First-principles data

bare (010) surface of β-Ga2O3 in a reconstructed form, recoil ejection of Ga from the surface, recoil of an Ga lying 0.29 Å below the topmost atom (4 Ga-O bonds to the surface) at 50° to the outward normal, random open azimuth, 1.37 nm² supercell at 0 K | r2SCAN molecular dynamics (remark: not checked against measurements) | outward kinetic energy left to the Ga once it has escaped (estimated after a recoil of 20.55 eV) 0.18 eV | outward kinetic energy left to the Ga once it has escaped (estimated after a recoil of 22.03 eV) 0.91 eV | outward kinetic energy left to the Ga once it has escaped (estimated after a recoil of 24.84 eV) 2.21 eV